Simulation summary

bare α-Al2O3(0001), ordered monolayer of the thiol C11H24OS (R-SH → RS* + H*, R = 11-hydroxyundecyl, H* on a surface anion); rev-vdW-DF2 (remark: not checked against measurements; a small difference, which magnifies errors); differential reaction energy per molecule from 2.56 to 3.41 molecules/nm² (negative = favorable): -2.6 eV; differential reaction energy per molecule from 3.41 to 5.11 molecules/nm² (negative = favorable): -2.3 eV
bare Co(0001), ordered monolayer of the alcohol C8H18O (R-OH → RO* + ½ H2, R = octyl); rev-vdW-DF2 (remark: not checked against measurements; a small difference, which magnifies errors); differential reaction energy per molecule from 3.81 to 4.76 molecules/nm² (negative = favorable): -1.0 eV; differential reaction energy per molecule from 4.76 to 5.44 molecules/nm² (negative = favorable): -0.3 eV
amorphous HfO<sub>2</sub> film surface with an areal OH density of 6.7/nm², inhibitor layer of pentanenitrile (bound by BuCN + H* → C5H10N*), cell footprint 1.19 nm²; HSE06-D3(BJ)//r2SCAN+rVV10 (remark: r2SCAN+rVV10 missed its lab check on layers' densities and losses; one patch of a glass that a learned potential made; this layer may not form); reaction energy per molecule for raising the grafting density from 0 to 0.8 nm⁻²: -1.46 eV; reaction energy per molecule for raising the grafting density from 0.8 to 1.7 nm⁻²: -1.69 eV; reaction energy per molecule for raising the grafting density from 1.7 to 2.5 nm⁻²: -1.31 eV; reaction energy per molecule for raising the grafting density from 2.5 to 3.3 nm⁻²: -1.45 eV; reaction energy per molecule for raising the grafting density from 3.3 to 4.2 nm⁻²: -0.90 eV
SiOCH, modeled as methylated amorphous SiO<sub>2</sub> with 2.8 Si-CH<sub>3</sub> and 1.4 OH per nm², inhibitor layer of 1,3-diisopropylimidazol-2-ylidene (bound by IiPr + H* → C9H17N2*), cell footprint 1.45 nm²; ωB97M-V//r2SCAN+rVV10 (remark: r2SCAN+rVV10 missed its lab check on layers' densities and losses; one more molecule would fit; one patch of a glass that a learned potential made; the slab may have a lower form); reaction energy per molecule for raising the grafting density from 0 to 0.7 nm⁻²: -1.56 eV; reaction energy per molecule for raising the grafting density from 0.7 to 1.4 nm⁻²: -1.04 eV